{"formula": "boron monophosphide", "sg": "P6₃/mmc", "case": "freestanding sheet, 2-layer-thick film", "xc": "rev-vdW-DF2", "EA [eV]": 4.92}
{"formula": "ordered Sn₀.₅Ge₀.₅O₂", "sg": "Cmmm", "case": "(010)-oriented surface, 13.3 Å slab", "xc": "r2SCAN+rVV10", "EA [eV]": 6.60}